orthorhombic cobalt monoboride (CoB) (#63) | DFT-PBEsol | formation energy: -0.5 eV/atom
tetragonal Cu1 O2 Sn1 (#99) | SevenNet-l3i5 (machine-learned potential) (remark: doubtful: it includes the strain energy of another functional's geometry) | formation energy: -0.8 eV/atom
tetragonal Ba1 O6 Ru1 Sn1 Sr1 (#82) | RPBE (remark: doubtful: it includes the strain energy of another functional's geometry) | formation energy: -1.7 eV/atom
tetragonal Fe1 Mn2 Ni1 (#123) | MACE-MPA-0 (machine-learned potential) | formation energy: 0.0 eV/atom
monoclinic Al1 Ga2 In3 S2 Se4 (#8) | SevenNet-l3i5+D3(BJ) (machine-learned potential) | formation energy: -0.6 eV/atom
rhombohedral Bi1 Sb1 Se1 Te2 (#160), freestanding sheet, 1 layer | r2SCAN+D3(BJ) (remark: doubtful: it includes the strain energy of another functional's geometry) | formation energy: -0.2 eV/atom
trigonal C1 Ge2 Sn3 (#156) | PET-OMat-S (machine-learned potential) | formation energy: 0.5 eV/atom
AgCu5Sn2 (Pmm2) | SevenNet-0 (machine-learned potential) | formation energy: 0.0 eV/atom